Computed values

crystal & space group & case & method & work function [eV] \\
\hline
GdPtP & P-6m2 & (11-20) surface, 4.1 Å film & DFT (PBEsol) & 3.90 \\
NbTa₂C₃ & P-3m1 & (10-10) face, film 5.4 angstroms in thickness & r2SCAN meta-GGA & 4.23 \\
SnWS₃Se & Imm2 & (110) face, film 10.2 angstroms in thickness & mBEEF & 5.78 \\
InNi₂Mg & - & (10-10) thin film, ca. 11 Å thick, in the ordered crystal's own setting, outermost In sites occupied by Tl & DFT (PBEsol) & 4.53 \\
HfPtZn & Cmcm & (100) surface, 6.5 Å film & r2SCAN meta-GGA & 4.54 \\
Zn₃RhCa₂ & P6₃/mmc & (10-10) face, film 13.8 angstroms in thickness & HSE06 hybrid DFT & 2.61 \\
AlZr₂C & R-3m & (11-20) face, film 9.9 angstroms in thickness & HSEsol & 3.01 \\
Sr5Ca2 & C2/c & (001) surface, 5.3 Å film & r2SCAN meta-GGA & 2.50 \\
BiRhSr & P2₁/m & (010) face, film 6.8 angstroms in thickness & optB88-vdW & 3.09 \\
InRhZrMg & F-43m & (110) face, film 11.6 angstroms in thickness & MS-B86bl & 3.74 \\
Au₂Pd₅Sb & I4/mmm & (100) face, film 10.2 angstroms in thickness & HSE06 hybrid DFT & 4.82 \\
Ba2IrPdIn4 & Amm2 & (010) surface, 11.3 Å film & HSE06 hybrid DFT & 3.38 \\